DFT results

## ScZrGa (I4mm), on the lattice of ScZrAl
OFR2 results
density of states within about 0.2 eV of the Fermi energy: 0.804 states/eV per atom
average Fermi velocity: 3.077 10⁵ m/s

## Y2Ni2Te (P-6m2), +2% biaxial strain in the (0001) plane
r²SCAN results
(0001) out-of-plane strain: -1.855 %